First-principles data

1. P212121 Ag2GeO3(001) on Pn-3m Ag2O(110): r²SCAN+rVV10 with HSE06 band edges valence offset (film less substrate) -0.42 eV, conduction offset (film less substrate) -0.22 eV
2. Pt (100) (Fm-3m) on a RuAs2 (101) (Pnnm) substrate: r²SCAN+rVV10 (remark: this method failed a lab check: work of separation) work of separation 3.47 J/m²